| Crystal | Space group | Theory | Remark | ΔE_mix vs. R-3m Y2VIr3 and R-3m Y2VRh3 [meV per atom] |
|---|---|---|---|---|
| Y2VIr2Rh | C2/m | LDA | doubtful: it includes the strain energy of another functional's geometry | -5.340 |